{"formula": "triclinic As23Se2S24Br23", "sg": "P1", "case": "without spin polarization", "xc": "HSE06+D3", "calculated band-gap energy [eV]": 1.67}
{"formula": "monoclinic Lu5MgAl5SiO18", "sg": "Cm", "xc": "r2SCAN meta-GGA", "formation energy per atom [eV atom⁻¹]": -3.41}